PtAl2 (Fm-3m), dissolved Mg, rich limits set by the pure elements or spontaneous vacancies, ignoring other compounds by r²SCAN (remark: this method missed its lab check) → activation energy for Al-vacancy-mediated diffusion at equilibrium under Pt-rich conditions, referenced to the most stable site 1.94 eV, equilibrium activation energy for diffusion by the Al vacancy mechanism, relative to its most stable site (Al-rich limit) 3.39 eV